formula; space group; system; theory; remark; result
clean Si(100) with a buckled-dimer p(2×2) reconstruction; -; reaction SiH3(NiPr2) → SiH3* + NiPr2* (dissociative adsorption), periodic cell with a 1.18 nm² cross section; r²SCAN+rVV10; "this method missed its lab check on barriers; the path was followed in a higher electronic state"; "activation barrier (from the adsorbed state) 0.27 eV; transition-state energy (relative to the separated reactants) -1.01 eV; reverse barrier 1.33 eV; overall barrier (largest rise from any state to a later one) 0.27 eV"
N2 adsorbed on Mo(110) precovered with 2.3 (Cp) per nm²; -; 1.75 nm² cell; rev-vdW-DF2; this method missed its lab check on clean surfaces; adsorption energy (negative if bound) -1.62 eV
amorphous In-Zn-O with In:Zn = 2:1; -; "O atom (bonded to 4 In; 2.86 Å from the defect) at an O vacancy holding one H (charge +1; as H on metal; the missing O was bonded to 3 In and 1 Zn; nearest metals In at 2.3 Å, In at 2.4 Å, In at 2.4 Å, Zn at 2.7 Å and In at 2.9 Å)"; DFT (r2SCAN); "not checked against measurements; a learned potential made the glass; the structure isn't a minimum in HSE06; includes a lasting rearrangement of the glass; without the cell's charged background, about 0.2 eV higher per unit of positive charge; with the core hole its sign may differ"; "initial-state O 1s binding-energy shift (relative to its element's mean in the defect-free film) -0.15 eV; initial-state O 1s binding-energy shift (relative to the same atom without the defect) 0.01 eV"
zinc-blende GaSb; F-43m; Rh_Ga center; DD-RSH-CAM; "an unsure finite-size correction; a lower state may be missing"; zero phonon line (electron capture at charge 0) 0.52 eV
vacant O site near the boundary between non-crystalline Al2O3 and non-crystalline InGa3Zn2O8; -; 0.7 angstroms inside the Al2O3 (amorphous) from interface 1; DFT (r2SCAN); "one site in one model; one charge is only metastable; a lower state of another sort isn't counted; a lower structure may be missing; the same calculation in HSE06 missed its lab check"; "transition level above valence band of amorphous InGa3Zn2O8 (+2/+1) 3.64 eV; transition level above valence band of amorphous InGa3Zn2O8 (+2/0) 3.09 eV"
clean (100) facet of MgO; -; "etch step *MgCl + HCl(g) → *MgCl-Cl + H (on 1 O) (HCl splitting its H-Cl bond; once the site has reacted with 1 HCl), periodic slab with a lateral area of 1.41 nm²"; r²SCAN+rVV10; -; zero-point correction to the adsorption energy before reaction 0.02 eV
hydroxylated monoclinic ZrO2 (-111) facet with 4.5 μ-OH groups per nm²; -; S atom (bonded to 3 O and C) of intact adsorbed MeSO3H, at a coverage of 0.75/nm²; HSE06 ΔSCF on r²SCAN+rVV10 geometries; "its lab check passed, but had no case like this; at best metastable, as a reacted form is lower; a bond of the surface opens"; core-level S 2p3/2 binding energy (from the vacuum level of the adsorbate-free surface, calibrated to one measured line) 173.78 eV
α-cristobalite SiO2(101) surface with 4.9 single silanol groups/nm²; -; "reaction O-W(NtBu)2(NMe2)* + H2O → O-W(NtBu)(NHtBu)(NMe2)(OH)* (addition across a double bond; following O-H* + W(NtBu)2(NMe2)2 → O-W(NtBu)2(NMe2)* + HNMe2; the grafted W is bonded to one O of the surface), periodic cell with a 1.63 nm² cross section"; r²SCAN+rVV10; -; "calculated gap of the thin slab with its surface states (before the step) 4.19 eV; calculated gap of the thin slab with its surface states (at the transition state) 3.00 eV; calculated gap of the thin slab with its surface states (with the products adsorbed) 3.08 eV"